Computed values

rhombohedral Cd1 Mg1 O6 Ti2 (R3) was studied in DFT (r2SCAN), where its m<sub>h</sub>* (ab plane) equals 2.5 m0 and its hole effective mass along c equals 1.4 m0.
rhombohedral Am1 O4 U1 (R-3m) was studied in r2SCAN+U, where its m<sub>h</sub>* (ab plane) equals 2.6 m0 and its hole effective mass along c equals 8.8 m0.